Calculated properties

Formula; Space group; Case; Method; Remark; Result
monoclinic Al7BN8; Cm, monoclinic; N_Al defect, site 4b at 0.26 0.25 0.51; HSE06; -; emission FWHM at 300 K for electron capture in charge state +1 0.68 eV
rhombohedral Ca2Hf7O16; R-3, rhombohedral; Nb_Hf defect, site 3a at 0 0 0; r2SCAN with HSE06 band edges; further charges may be stable; full width at half maximum of the emission band at 300 K for hole capture at charge 0 0.71 eV
triclinic Y4Hf3O12; P-1, triclinic; Nb_Hf defect, site 2i at 0.49 0.99 0.75; r2SCAN with HSE06 band edges; -; full width at half maximum of the emission band at 300 K for hole capture at charge 0 0.69 eV
orthorhombic-II HfO2; -; Hf-site vanadium; r2SCAN with HSE06 band edges; -; emission FWHM at 300 K for electron capture in charge state 0 0.60 eV
monoclinic Hf3O3N2; Cm, monoclinic; Nb_Hf defect, site 2a at 0.05 0 0.68; r2SCAN with HSE06 band edges; -; full width at half maximum of the emission band at 300 K for hole capture at charge 0 0.60 eV